Relaxed structures from a DFT study of Al(CH3CH(CH2)CH3)3 adsorbed on Al-terminated RuAl(100) precovered with 13.6 O per nm²

They can include metastable forms and reference structures, such as a clean host or a free molecule. Learned potentials proposed many of the starting structures, and made any amorphous part.

A slab (Al73C12H27O22Ru54), relaxed in rev-vdW-DF2 with the first 72 atoms held:
188
Lattice="12.6974 0 0 0 12.6974 0 0 0 30" pbc="T T F"
Al 0 0 6
Al 4.233 0 6
Al 8.465 0 6
Al 2.116 2.116 6
Al 6.349 2.116 6
Al 10.581 2.116 6
Al 0 4.233 6
Al 4.233 4.233 6
Al 8.465 4.233 6
Al 2.116 6.349 6
Al 6.349 6.349 6
Al 10.581 6.349 6
Al 0 8.465 6
Al 4.233 8.465 6
Al 8.465 8.465 6
Al 2.116 10.581 6
Al 6.349 10.581 6
Al 10.581 10.581 6
Ru 2.116 0 7.496
Ru 6.349 0 7.496
Ru 10.581 0 7.496
Ru 0 2.116 7.496
Ru 4.233 2.116 7.496
Ru 8.465 2.116 7.496
Ru 2.116 4.233 7.496
Ru 6.349 4.233 7.496
Ru 10.581 4.233 7.496
Ru 0 6.349 7.496
Ru 4.233 6.349 7.496
Ru 8.465 6.349 7.496
Ru 2.116 8.465 7.496
Ru 6.349 8.465 7.496
Ru 10.581 8.465 7.496
Ru 0 10.581 7.496
Ru 4.233 10.581 7.496
Ru 8.465 10.581 7.496
Al 0 0 8.993
Al 4.233 0 8.993
Al 8.465 0 8.993
Al 2.116 2.116 8.993
Al 6.349 2.116 8.993
Al 10.581 2.116 8.993
Al 0 4.233 8.993
Al 4.233 4.233 8.993
Al 8.465 4.233 8.993
Al 2.116 6.349 8.993
Al 6.349 6.349 8.993
Al 10.581 6.349 8.993
Al 0 8.465 8.993
Al 4.233 8.465 8.993
Al 8.465 8.465 8.993
Al 2.116 10.581 8.993
Al 6.349 10.581 8.993
Al 10.581 10.581 8.993
Ru 2.116 0 10.489
Ru 6.349 0 10.489
Ru 10.581 0 10.489
Ru 0 2.116 10.489
Ru 4.233 2.116 10.489
Ru 8.465 2.116 10.489
Ru 2.116 4.233 10.489
Ru 6.349 4.233 10.489
Ru 10.581 4.233 10.489
Ru 0 6.349 10.489
Ru 4.233 6.349 10.489
Ru 8.465 6.349 10.489
Ru 2.116 8.465 10.489
Ru 6.349 8.465 10.489
Ru 10.581 8.465 10.489
Ru 0 10.581 10.489
Ru 4.233 10.581 10.489
Ru 8.465 10.581 10.489
Al 4.276 0.045 11.939
Al 10.541 2.169 11.898
Al 10.623 6.358 11.931
Al 8.474 8.495 11.933
Al 12.682 8.452 11.919
Al 0.053 12.674 11.918
Al 6.303 2.07 12.005
Al 2.046 2.221 11.979
Al 0.053 4.214 12.013
Al 4.198 4.223 11.964
Al 8.468 4.165 12.04
Al 2.095 6.328 11.952
Al 6.354 6.329 11.975
Al 4.259 8.541 11.999
Al 2.153 10.635 12.017
Al 6.36 10.586 11.977
Al 10.52 10.601 11.977
Al 8.438 12.615 11.971
Ru 8.54 6.37 13.326
Ru 12.65 10.551 13.338
Ru 10.665 0.1 13.391
Ru 2.177 0.199 13.433
Ru 8.488 1.929 13.435
Ru 6.3 4.179 13.396
Ru 10.649 4.244 13.377
Ru 0.007 6.374 13.421
Ru 4.211 6.401 13.378
Ru 6.408 8.42 13.421
Ru 2.091 8.48 13.351
Ru 10.587 8.477 13.403
Ru 4.299 10.713 13.424
Ru 12.481 1.951 13.508
Ru 2.214 4.311 13.525
Ru 8.403 10.542 13.485
Ru 6.298 0.034 13.575
Ru 4.052 2.066 13.575
Al 10.622 6.279 15.04
Al 0.043 4.384 15.147
Al 2.167 6.541 15.119
Al 8.59 8.318 15.086
Al 0.057 8.508 15.083
Al 10.712 10.593 15.083
O 5.155 11.686 15.248
Al 8.648 12.347 15.216
Al 6.956 2.654 15.298
Al 4.78 4.915 15.341
O 7.482 0.979 15.359
O 5.257 3.196 15.36
Al 6.109 10.125 15.446
Al 0.977 11.585 15.433
O 0.246 2.665 15.477
Al 9.812 3.064 15.515
Al 7.645 5.296 15.453
Al 3.154 9.54 15.49
Al 3.574 12.492 15.543
O 10.944 4.53 15.648
O 10.126 9 15.64
O 7.734 10.871 15.627
Al 1.501 1.461 15.67
O 1.654 4.94 15.67
O 8.934 6.555 15.698
O 12.181 6.912 15.669
O 1.826 8.277 15.699
O 6.927 8.431 15.708
O 12.465 10.231 15.687
O 3.856 6.441 15.781
Al 5.393 7.463 15.82
O 10.219 12.039 16.12
O 8.182 3.707 16.173
O 2.537 11.059 16.198
O 6.144 5.83 16.256
O 4.687 9.092 16.278
O 0.281 0.225 16.423
O 3.052 1.208 16.445
O 10.38 2.023 16.884
Al 11.313 0.471 16.992
H 7.564 1.224 17.772
H 12.261 3.856 17.819
H 9.818 5.084 17.896
H 0.193 5.448 18.324
H 10.633 6.548 18.488
H 7.089 11.675 18.532
Al 9.808 2.104 18.634
C 12.48 4.495 18.692
H 0.358 11.658 18.72
C 7.893 1.608 18.756
H 7.436 2.618 18.835
C 10.194 5.586 18.802
H 0.898 1.42 18.86
H 10.544 11.796 18.884
C 11.175 0.006 18.959
H 0.567 3.988 19.275
H 9.325 5.801 19.444
C 11.215 4.708 19.527
C 7.478 11.922 19.534
C 12.574 12.282 19.495
H 8.543 11.643 19.553
H 10.7 0.547 19.81
C 0.789 0.784 19.752
C 7.284 0.709 19.85
H 6.192 0.891 19.865
H 1.797 0.453 20.041
C 10.588 3.368 19.953
H 6.956 11.288 20.267
H 11.52 5.254 20.442
H 0.392 1.409 20.568
H 11.322 2.804 20.557
H 9.746 3.571 20.643
H 11.815 10.536 20.57
C 12.434 11.426 20.757
H 0.72 11.087 21.118
C 7.816 1.048 21.244
H 8.896 0.832 21.321
H 7.671 2.113 21.483
H 11.959 12.004 21.567
H 7.309 0.456 22.022

A slab (Al73C12H27O22Ru54), relaxed in rev-vdW-DF2 with the first 72 atoms held:
188
Lattice="12.6974 0 0 0 12.6974 0 0 0 30" pbc="T T F"
Al 0 0 6
Al 4.233 0 6
Al 8.465 0 6
Al 2.116 2.116 6
Al 6.349 2.116 6
Al 10.581 2.116 6
Al 0 4.233 6
Al 4.233 4.233 6
Al 8.465 4.233 6
Al 2.116 6.349 6
Al 6.349 6.349 6
Al 10.581 6.349 6
Al 0 8.465 6
Al 4.233 8.465 6
Al 8.465 8.465 6
Al 2.116 10.581 6
Al 6.349 10.581 6
Al 10.581 10.581 6
Ru 2.116 0 7.496
Ru 6.349 0 7.496
Ru 10.581 0 7.496
Ru 0 2.116 7.496
Ru 4.233 2.116 7.496
Ru 8.465 2.116 7.496
Ru 2.116 4.233 7.496
Ru 6.349 4.233 7.496
Ru 10.581 4.233 7.496
Ru 0 6.349 7.496
Ru 4.233 6.349 7.496
Ru 8.465 6.349 7.496
Ru 2.116 8.465 7.496
Ru 6.349 8.465 7.496
Ru 10.581 8.465 7.496
Ru 0 10.581 7.496
Ru 4.233 10.581 7.496
Ru 8.465 10.581 7.496
Al 0 0 8.993
Al 4.233 0 8.993
Al 8.465 0 8.993
Al 2.116 2.116 8.993
Al 6.349 2.116 8.993
Al 10.581 2.116 8.993
Al 0 4.233 8.993
Al 4.233 4.233 8.993
Al 8.465 4.233 8.993
Al 2.116 6.349 8.993
Al 6.349 6.349 8.993
Al 10.581 6.349 8.993
Al 0 8.465 8.993
Al 4.233 8.465 8.993
Al 8.465 8.465 8.993
Al 2.116 10.581 8.993
Al 6.349 10.581 8.993
Al 10.581 10.581 8.993
Ru 2.116 0 10.489
Ru 6.349 0 10.489
Ru 10.581 0 10.489
Ru 0 2.116 10.489
Ru 4.233 2.116 10.489
Ru 8.465 2.116 10.489
Ru 2.116 4.233 10.489
Ru 6.349 4.233 10.489
Ru 10.581 4.233 10.489
Ru 0 6.349 10.489
Ru 4.233 6.349 10.489
Ru 8.465 6.349 10.489
Ru 2.116 8.465 10.489
Ru 6.349 8.465 10.489
Ru 10.581 8.465 10.489
Ru 0 10.581 10.489
Ru 4.233 10.581 10.489
Ru 8.465 10.581 10.489
Al 4.271 0.038 11.932
Al 10.545 2.156 11.898
Al 10.616 6.374 11.924
Al 8.473 8.489 11.94
Al 12.681 8.456 11.918
Al 0.048 12.672 11.925
Al 6.293 2.08 12.007
Al 2.044 2.224 11.969
Al 0.065 4.214 12.004
Al 4.21 4.222 11.976
Al 8.471 4.166 12.02
Al 2.103 6.326 11.954
Al 6.355 6.331 11.97
Al 4.256 8.54 12
Al 2.146 10.638 12.025
Al 6.359 10.583 11.979
Al 10.521 10.601 11.979
Al 8.444 12.607 11.975
Ru 10.656 4.261 13.339
Ru 8.533 6.354 13.331
Ru 10.668 0.09 13.407
Ru 2.173 0.222 13.444
Ru 8.478 1.938 13.421
Ru 6.343 4.196 13.426
Ru 0.007 6.37 13.41
Ru 4.225 6.396 13.383
Ru 6.403 8.416 13.426
Ru 2.088 8.475 13.352
Ru 10.587 8.477 13.409
Ru 12.642 10.547 13.351
Ru 4.293 10.714 13.425
Ru 12.488 1.967 13.509
Ru 2.213 4.305 13.522
Ru 8.402 10.536 13.49
Ru 6.286 0.025 13.564
Ru 4.033 2.045 13.575
Al 10.61 6.264 15.026
Al 2.19 6.529 15.116
Al 8.578 8.287 15.084
Al 0.057 8.482 15.087
Al 10.704 10.578 15.129
Al 0.049 4.416 15.163
Al 8.66 12.339 15.235
O 7.47 0.963 15.262
Al 6.955 2.645 15.286
Al 9.941 2.938 15.331
O 5.238 3.16 15.348
O 5.134 11.685 15.255
Al 4.807 4.9 15.352
Al 6.094 10.121 15.45
O 0.209 2.69 15.488
Al 7.658 5.244 15.498
Al 3.142 9.537 15.493
Al 0.928 11.586 15.475
O 10.932 4.507 15.613
O 10.111 8.972 15.638
O 7.714 10.876 15.611
Al 3.545 12.481 15.554
Al 1.423 1.455 15.723
O 1.671 4.935 15.678
O 8.925 6.52 15.703
O 12.183 6.871 15.651
O 1.827 8.258 15.698
O 6.923 8.425 15.719
O 12.455 10.199 15.698
O 3.877 6.424 15.786
Al 5.403 7.45 15.856
O 2.509 11.054 16.198
O 10.203 12.014 16.151
O 8.22 3.621 16.308
O 6.161 5.808 16.296
O 4.678 9.083 16.278
O 0.202 0.236 16.424
O 2.999 1.197 16.442
O 10.211 1.971 16.818
Al 11.231 0.467 17.138
H 7.171 0.876 17.573
H 10.273 5.882 17.67
H 11.962 3.781 17.841
H 5.097 2.507 17.853
Al 8.928 2.743 17.959
C 7.587 1.359 18.478
H 6.091 3.737 18.702
C 10.584 6.089 18.704
H 11.47 6.742 18.668
H 1.242 0.608 18.836
C 5.518 2.8 18.829
H 12.691 11.123 18.792
C 12.114 4.082 18.89
H 0.297 4.742 18.932
C 11.216 0.002 19.05
H 8.191 0.557 18.952
H 9.765 6.647 19.185
H 10.294 12.101 19.196
C 6.4 1.692 19.411
C 9.629 3.864 19.436
C 10.866 4.779 19.439
H 5.767 0.786 19.488
H 4.665 3.022 19.49
H 12.348 3.169 19.46
C 12.427 11.885 19.554
H 11.088 0.887 19.703
C 0.955 0.082 19.758
H 8.762 4.442 19.814
H 1.826 12.192 20.087
H 9.774 3.075 20.204
H 0.747 0.839 20.533
H 11.087 5.044 20.491
H 11.247 10.451 20.707
C 6.849 2.038 20.833
C 12.096 11.136 20.849
H 7.406 2.986 20.862
H 7.5 1.253 21.247
H 0.257 10.545 21.205
H 5.98 2.144 21.5
H 11.823 11.849 21.644

A slab (Al73C12H27O22Ru54), relaxed in rev-vdW-DF2 with the first 72 atoms held:
188
Lattice="12.6974 0 0 0 12.6974 0 0 0 30" pbc="T T F"
Al 0 0 6
Al 4.233 0 6
Al 8.465 0 6
Al 2.116 2.116 6
Al 6.349 2.116 6
Al 10.581 2.116 6
Al 0 4.233 6
Al 4.233 4.233 6
Al 8.465 4.233 6
Al 2.116 6.349 6
Al 6.349 6.349 6
Al 10.581 6.349 6
Al 0 8.465 6
Al 4.233 8.465 6
Al 8.465 8.465 6
Al 2.116 10.581 6
Al 6.349 10.581 6
Al 10.581 10.581 6
Ru 2.116 0 7.496
Ru 6.349 0 7.496
Ru 10.581 0 7.496
Ru 0 2.116 7.496
Ru 4.233 2.116 7.496
Ru 8.465 2.116 7.496
Ru 2.116 4.233 7.496
Ru 6.349 4.233 7.496
Ru 10.581 4.233 7.496
Ru 0 6.349 7.496
Ru 4.233 6.349 7.496
Ru 8.465 6.349 7.496
Ru 2.116 8.465 7.496
Ru 6.349 8.465 7.496
Ru 10.581 8.465 7.496
Ru 0 10.581 7.496
Ru 4.233 10.581 7.496
Ru 8.465 10.581 7.496
Al 0 0 8.993
Al 4.233 0 8.993
Al 8.465 0 8.993
Al 2.116 2.116 8.993
Al 6.349 2.116 8.993
Al 10.581 2.116 8.993
Al 0 4.233 8.993
Al 4.233 4.233 8.993
Al 8.465 4.233 8.993
Al 2.116 6.349 8.993
Al 6.349 6.349 8.993
Al 10.581 6.349 8.993
Al 0 8.465 8.993
Al 4.233 8.465 8.993
Al 8.465 8.465 8.993
Al 2.116 10.581 8.993
Al 6.349 10.581 8.993
Al 10.581 10.581 8.993
Ru 2.116 0 10.489
Ru 6.349 0 10.489
Ru 10.581 0 10.489
Ru 0 2.116 10.489
Ru 4.233 2.116 10.489
Ru 8.465 2.116 10.489
Ru 2.116 4.233 10.489
Ru 6.349 4.233 10.489
Ru 10.581 4.233 10.489
Ru 0 6.349 10.489
Ru 4.233 6.349 10.489
Ru 8.465 6.349 10.489
Ru 2.116 8.465 10.489
Ru 6.349 8.465 10.489
Ru 10.581 8.465 10.489
Ru 0 10.581 10.489
Ru 4.233 10.581 10.489
Ru 8.465 10.581 10.489
Al 6.327 2.092 11.94
Al 10.542 2.186 11.911
Al 8.498 8.486 11.928
Al 6.375 10.632 11.936
Al 0.036 12.624 11.878
Al 8.466 12.688 11.946
Al 4.239 0.051 11.98
Al 2.131 2.138 12.045
Al 0.102 4.199 12.037
Al 4.233 4.164 11.986
Al 8.516 4.276 11.989
Al 2.068 6.316 11.975
Al 6.331 6.344 12.003
Al 10.592 6.375 11.963
Al 12.627 8.446 11.967
Al 4.184 8.455 12.036
Al 2.12 10.546 11.957
Al 10.602 10.553 11.982
Ru 6.388 8.554 13.336
Ru 6.38 0.021 13.425
Ru 10.648 0.081 13.353
Ru 12.561 1.892 13.429
Ru 8.452 2.115 13.354
Ru 6.412 4.167 13.403
Ru 10.682 4.295 13.395
Ru 4.17 6.27 13.39
Ru 8.454 6.431 13.424
Ru 1.969 8.453 13.42
Ru 0.001 10.565 13.437
Ru 4.255 10.636 13.373
Ru 8.515 10.602 13.416
Ru 2.098 12.626 13.386
Ru 4.249 2.117 13.539
Ru 0.025 6.314 13.548
Ru 10.551 8.409 13.476
Ru 2.193 4.268 13.619
Al 1.927 1.901 14.983
Al 8.545 0.106 15.058
Al 8.35 8.613 15.104
Al 6.296 10.679 15.073
Al 10.593 10.83 15.095
Al 4.129 12.691 15.136
Al 6.479 2.068 15.18
O 11.678 5.196 15.158
Al 12.428 8.658 15.23
Al 12.448 3.574 15.316
Al 2.696 6.974 15.337
Al 4.971 4.779 15.356
O 3.298 5.323 15.434
O 1.02 7.466 15.372
Al 9.588 3.148 15.493
Al 10.164 6.173 15.47
Al 5.39 7.62 15.451
Al 3.2 9.734 15.616
O 2.374 0.209 15.655
O 4.852 1.531 15.699
O 8.287 1.863 15.671
O 8.468 6.943 15.708
O 10.928 7.801 15.654
O 6.593 8.974 15.7
O 9.059 10.136 15.655
O 4.562 10.976 15.683
O 6.966 12.235 15.655
O 10.222 12.548 15.732
Al 11.648 0.979 15.831
O 1.438 3.398 15.806
O 6.443 3.793 15.782
Al 7.515 5.362 15.767
O 12.239 10.401 15.755
O 9.137 4.699 16.231
O 5.92 6.121 16.241
O 3.817 8.118 16.189
Al 1.014 11.64 16.218
O 11.134 2.646 16.294
O 1.996 10.312 16.672
O 0.041 0.193 16.875
H 0.166 6.334 17.736
H 12.329 4.635 17.873
H 8.941 3.37 18.27
H 10.573 7.228 18.344
C 0.025 5.499 18.443
H 9.926 5.556 18.426
H 1.473 1.624 18.586
H 9.136 1.643 18.597
H 1.014 5.204 18.825
C 10.424 6.354 19.002
H 11.817 0.715 19.099
C 9.096 2.638 19.083
H 6.984 2.323 19.46
C 1.59 1.939 19.635
H 7.398 4.781 19.619
C 11.756 5.861 19.572
H 1.358 3.015 19.692
H 9.73 6.657 19.802
H 2.648 1.813 19.916
Al 10.91 2.907 19.874
C 7.871 2.684 20.02
C 11.902 1.209 20.087
H 12.206 6.707 20.128
H 0.994 0.076 20.496
C 7.564 4.111 20.478
C 11.574 4.675 20.538
C 0.667 1.134 20.554
H 11.266 0.591 20.756
H 8.292 0.729 20.906
H 12.539 4.48 21.038
H 6.663 4.143 21.11
H 8.4 4.528 21.065
C 8.055 1.756 21.223
H 10.884 4.979 21.351
H 7.151 1.72 21.852
H 8.884 2.106 21.865
C 0.82 1.571 22.013
H 0.525 2.625 22.144
H 1.861 1.472 22.356
H 0.187 0.962 22.678

A slab (Al73C12H27O22Ru54), relaxed in rev-vdW-DF2 with the first 72 atoms held:
188
Lattice="12.6974 0 0 0 12.6974 0 0 0 30" pbc="T T F"
Al 0 0 6
Al 4.232 0 6
Al 8.465 0 6
Al 2.116 2.116 6
Al 6.349 2.116 6
Al 10.581 2.116 6
Al 0 4.232 6
Al 4.232 4.232 6
Al 8.465 4.232 6
Al 2.116 6.349 6
Al 6.349 6.349 6
Al 10.581 6.349 6
Al 0 8.465 6
Al 4.232 8.465 6
Al 8.465 8.465 6
Al 2.116 10.581 6
Al 6.349 10.581 6
Al 10.581 10.581 6
Ru 2.116 0 7.496
Ru 6.349 0 7.496
Ru 10.581 0 7.496
Ru 0 2.116 7.496
Ru 4.232 2.116 7.496
Ru 8.465 2.116 7.496
Ru 2.116 4.232 7.496
Ru 6.349 4.232 7.496
Ru 10.581 4.232 7.496
Ru 0 6.349 7.496
Ru 4.232 6.349 7.496
Ru 8.465 6.349 7.496
Ru 2.116 8.465 7.496
Ru 6.349 8.465 7.496
Ru 10.581 8.465 7.496
Ru 0 10.581 7.496
Ru 4.232 10.581 7.496
Ru 8.465 10.581 7.496
Al 0 0 8.993
Al 4.232 0 8.993
Al 8.465 0 8.993
Al 2.116 2.116 8.993
Al 6.349 2.116 8.993
Al 10.581 2.116 8.993
Al 0 4.232 8.993
Al 4.232 4.232 8.993
Al 8.465 4.232 8.993
Al 2.116 6.349 8.993
Al 6.349 6.349 8.993
Al 10.581 6.349 8.993
Al 0 8.465 8.993
Al 4.232 8.465 8.993
Al 8.465 8.465 8.993
Al 2.116 10.581 8.993
Al 6.349 10.581 8.993
Al 10.581 10.581 8.993
Ru 2.116 0 10.489
Ru 6.349 0 10.489
Ru 10.581 0 10.489
Ru 0 2.116 10.489
Ru 4.232 2.116 10.489
Ru 8.465 2.116 10.489
Ru 2.116 4.232 10.489
Ru 6.349 4.232 10.489
Ru 10.581 4.232 10.489
Ru 0 6.349 10.489
Ru 4.232 6.349 10.489
Ru 8.465 6.349 10.489
Ru 2.116 8.465 10.489
Ru 6.349 8.465 10.489
Ru 10.581 8.465 10.489
Ru 0 10.581 10.489
Ru 4.232 10.581 10.489
Ru 8.465 10.581 10.489
Al 6.353 2.097 11.918
Al 10.574 2.072 11.943
Al 4.244 4.247 11.883
Al 6.327 10.583 11.862
Al 4.168 0.029 11.974
Al 2.143 2.107 12.007
Al 8.433 4.249 11.959
Al 12.69 4.301 11.957
Al 2.126 6.37 11.96
Al 6.395 6.377 11.983
Al 10.575 6.36 11.964
Al 4.32 8.364 11.967
Al 8.519 8.448 11.951
Al 12.675 8.487 12.012
Al 2.051 10.637 11.982
Al 10.499 10.59 12.024
Al 8.479 12.631 12.001
Al 12.685 0.031 12.051
Ru 8.427 2.055 13.345
Ru 10.541 4.202 13.331
Ru 0.018 2.249 13.392
Ru 4.292 2.235 13.353
Ru 6.362 4.206 13.393
Ru 2.12 4.317 13.399
Ru 4.298 6.182 13.433
Ru 2.282 8.538 13.385
Ru 6.428 8.579 13.409
Ru 4.223 10.473 13.356
Ru 8.248 10.55 13.45
Ru 6.221 12.616 13.382
Ru 8.481 6.364 13.474
Ru 12.671 6.361 13.505
Ru 10.569 8.355 13.527
Ru 12.589 10.602 13.494
Ru 2.133 12.695 13.516
Ru 10.554 0.084 13.599
Al 10.469 10.507 14.832
Al 6.3 1.87 14.987
O 1.327 7.446 14.975
Al 8.35 3.817 15.103
Al 10.923 2.449 15.187
Al 0.382 8.944 15.159
Al 0.37 4.558 15.308
Al 10.435 5.83 15.253
O 7.113 9.595 15.254
Al 6.123 5.965 15.413
Al 3.769 0.856 15.486
Al 2.873 6.623 15.494
O 5.522 0.217 15.592
Al 8.743 0.359 15.567
O 4.805 2.584 15.574
Al 3.453 3.754 15.589
Al 8.229 8.152 15.586
O 9.805 9.051 15.638
Al 0.903 11.556 15.646
O 2.829 11.929 15.569
O 10.419 0.862 15.722
O 7.954 2.017 15.664
O 10.03 3.994 15.694
O 6.857 4.425 15.726
O 4.371 5.504 15.691
O 8.898 6.502 15.711
Al 5.37 8.627 15.75
O 12.067 5.915 15.816
Al 6.394 11.289 15.764
Al 0.989 1.569 15.853
O 12.534 2.94 15.936
O 2.043 4.924 15.867
Al 3.161 10.023 15.879
O 3.635 8.178 16.132
O 2.604 2.124 16.259
O 4.932 10.308 16.311
O 6.55 7.424 16.365
O 1.404 9.92 16.352
O 7.874 11.893 16.476
O 0.422 0.165 16.644
H 9.421 2.611 17.829
H 9.496 0.889 18.233
H 10.241 4.792 18.275
H 7.2 1.585 18.423
H 0.051 4.014 18.35
H 0.486 5.739 18.44
H 10.771 6.484 18.455
C 9.325 1.893 18.667
H 7.536 4.044 18.671
H 12.061 0.157 18.953
H 1.757 1.01 19.043
C 0.223 4.857 19.047
C 10.507 5.569 19.011
C 7.887 1.956 19.212
C 7.458 3.384 19.55
H 9.607 5.78 19.607
H 1.091 4.595 19.671
Al 10.899 2.15 19.861
H 6.415 3.411 19.902
C 11.673 5.116 19.894
C 11.931 0.469 20.01
C 1.645 1.231 20.117
H 8.028 0 20.173
H 1.375 2.295 20.216
H 8.091 3.81 20.346
C 7.723 1.029 20.418
H 11.204 12.434 20.421
H 2.625 1.09 20.601
H 11.91 5.958 20.573
C 0.573 0.339 20.749
H 0.925 11.989 20.651
H 6.681 1.002 20.773
C 11.321 3.884 20.756
H 8.347 1.374 21.264
H 10.446 4.132 21.39
H 12.15 3.702 21.463
C 0.428 0.627 22.245
H 0.111 1.669 22.415
H 12.373 12.666 22.705
H 1.379 0.478 22.779

A slab (Al73C12H27O22Ru54), relaxed in rev-vdW-DF2 with the first 72 atoms held:
188
Lattice="12.6974 0 0 0 12.6974 0 0 0 30" pbc="T T F"
Al 0 0 6
Al 4.233 0 6
Al 8.465 0 6
Al 2.116 2.116 6
Al 6.349 2.116 6
Al 10.581 2.116 6
Al 0 4.233 6
Al 4.233 4.233 6
Al 8.465 4.233 6
Al 2.116 6.349 6
Al 6.349 6.349 6
Al 10.581 6.349 6
Al 0 8.465 6
Al 4.233 8.465 6
Al 8.465 8.465 6
Al 2.116 10.581 6
Al 6.349 10.581 6
Al 10.581 10.581 6
Ru 2.116 0 7.496
Ru 6.349 0 7.496
Ru 10.581 0 7.496
Ru 0 2.116 7.496
Ru 4.233 2.116 7.496
Ru 8.465 2.116 7.496
Ru 2.116 4.233 7.496
Ru 6.349 4.233 7.496
Ru 10.581 4.233 7.496
Ru 0 6.349 7.496
Ru 4.233 6.349 7.496
Ru 8.465 6.349 7.496
Ru 2.116 8.465 7.496
Ru 6.349 8.465 7.496
Ru 10.581 8.465 7.496
Ru 0 10.581 7.496
Ru 4.233 10.581 7.496
Ru 8.465 10.581 7.496
Al 0 0 8.993
Al 4.233 0 8.993
Al 8.465 0 8.993
Al 2.116 2.116 8.993
Al 6.349 2.116 8.993
Al 10.581 2.116 8.993
Al 0 4.233 8.993
Al 4.233 4.233 8.993
Al 8.465 4.233 8.993
Al 2.116 6.349 8.993
Al 6.349 6.349 8.993
Al 10.581 6.349 8.993
Al 0 8.465 8.993
Al 4.233 8.465 8.993
Al 8.465 8.465 8.993
Al 2.116 10.581 8.993
Al 6.349 10.581 8.993
Al 10.581 10.581 8.993
Ru 2.116 0 10.489
Ru 6.349 0 10.489
Ru 10.581 0 10.489
Ru 0 2.116 10.489
Ru 4.233 2.116 10.489
Ru 8.465 2.116 10.489
Ru 2.116 4.233 10.489
Ru 6.349 4.233 10.489
Ru 10.581 4.233 10.489
Ru 0 6.349 10.489
Ru 4.233 6.349 10.489
Ru 8.465 6.349 10.489
Ru 2.116 8.465 10.489
Ru 6.349 8.465 10.489
Ru 10.581 8.465 10.489
Ru 0 10.581 10.489
Ru 4.233 10.581 10.489
Ru 8.465 10.581 10.489
Al 4.284 0.007 11.932
Al 2.084 2.122 11.939
Al 8.434 4.186 11.896
Al 6.317 6.379 11.94
Al 10.633 10.566 11.922
Al 8.43 12.695 11.885
Al 12.678 0.036 12.011
Al 6.369 2.131 12.018
Al 10.677 2.068 11.988
Al 0.011 4.247 11.992
Al 4.264 4.229 11.989
Al 2.083 6.328 12.006
Al 10.555 6.419 11.973
Al 8.453 8.439 12.013
Al 12.648 8.425 11.966
Al 4.228 8.473 11.962
Al 2.11 10.605 11.959
Al 6.396 10.563 12.001
Ru 10.453 4.263 13.286
Ru 6.407 0.006 13.416
Ru 8.615 2.022 13.386
Ru 4.192 2.061 13.388
Ru 2.171 4.172 13.412
Ru 6.426 4.278 13.401
Ru 8.406 6.244 13.391
Ru 12.635 6.338 13.431
Ru 4.215 6.39 13.405
Ru 2.049 8.511 13.375
Ru 12.688 10.532 13.387
Ru 4.226 10.646 13.418
Ru 8.613 10.614 13.428
Ru 2.199 0.047 13.472
Ru 6.346 8.419 13.518
Ru 10.542 8.527 13.549
Ru 10.406 12.577 13.497
Ru 0.057 2.236 13.618
Al 12.678 12.662 14.718
Al 3.976 8.472 14.98
Al 10.489 6.075 15.121
Al 6.641 10.748 15.084
Al 10.87 2.728 15.247
O 7.421 5.103 15.17
Al 8.331 8.543 15.242
O 5.129 9.801 15.221
Al 2.121 10.717 15.163
Al 4.331 12.643 15.194
Al 8.295 3.582 15.402
Al 5.942 6.072 15.444
Al 5.397 3.067 15.5
O 6.857 7.603 15.519
Al 2.251 1.971 15.553
O 9.26 1.954 15.567
O 2.349 3.791 15.591
Al 0.702 4.688 15.596
O 12.221 6.078 15.579
O 9.832 7.669 15.562
O 2.322 8.897 15.647
O 4.151 1.731 15.706
O 9.965 4.377 15.665
O 4.306 6.892 15.713
O 0.38 11.124 15.72
O 6.149 12.46 15.675
O 12.491 3.158 15.819
Al 3.339 5.332 15.791
Al 0.928 7.504 15.839
Al 7.671 0.939 15.961
Al 11.829 9.882 16.182
O 6.941 2.568 16.251
O 4.943 4.624 16.264
O 7.901 10.028 16.251
O 3.238 11.646 16.349
O 1.812 6.032 16.399
O 12.582 8.488 16.764
Al 9.054 11.173 16.927
O 10.623 10.641 17.113
O 8.389 12.686 17.202
H 0.906 0.739 17.454
C 1.74 1.462 17.451
H 6.056 11.063 17.728
H 2.655 0.935 17.829
H 0.865 3.363 17.997
H 3.409 3.554 18.141
H 4.276 9.301 18.072
Al 3.017 11.608 18.136
H 5.914 8.678 18.32
H 1.198 9.823 18.349
H 0.521 11.436 18.332
C 1.47 2.576 18.483
C 5.171 9.387 18.719
C 1.332 10.834 18.782
C 5.735 10.812 18.752
H 5.118 0.182 19.023
C 2.777 3.205 18.971
C 4.685 11.871 19.154
H 12.387 1.633 19.334
H 7.741 10.135 19.319
H 3.368 2.466 19.54
H 2.585 4.062 19.634
C 6.979 10.869 19.644
H 7.428 11.873 19.633
C 0.65 2.057 19.668
H 4.878 9.048 19.725
H 11.977 9.559 20.122
H 1.199 1.262 20.201
H 11.683 11.309 20.183
H 4.452 11.78 20.233
C 1.094 10.745 20.303
H 0.437 2.86 20.391
H 1.718 8.672 20.484
C 12.306 10.5 20.594
H 6.723 10.617 20.686
H 3.024 9.837 20.806
H 1.371 11.708 20.777
C 1.948 9.649 20.941
H 12.112 10.43 21.676
H 1.756 9.57 22.022
